How well do first-principles methods describe Zr2Zn (I4/mmm)?

### Lattice constant a
| source | value | notes |
|---|---|---|
| experiment | 3.3 Å | MoSi2 type |
| PBE | 3.288 Å | calculated |
| r2SCAN | 3.291 Å | calculated |
| LDA | 3.02 Å | calculated |
| PBEsol | 3.255 Å | calculated |

### Lattice constant c
| source | value | notes |
|---|---|---|
| experiment | 11.26 Å | MoSi2 type |
| PBEsol | 11.15 Å | calculated |
| PBE | 11.34 Å | calculated |
| LDA | 12.42 Å | calculated |
| r2SCAN | 11.3 Å | calculated |